Calculated properties

formula & space group & method & remark & alloy formation enthalpy from the P1 parent compounds In5SnSb3Te and In5SnAs3Te [meV per atom] \\
\hline
In5SnSb2AsTe & P1 & BEEF-vdW & doubtful: it includes the strain energy of another functional's geometry & 2.374 \\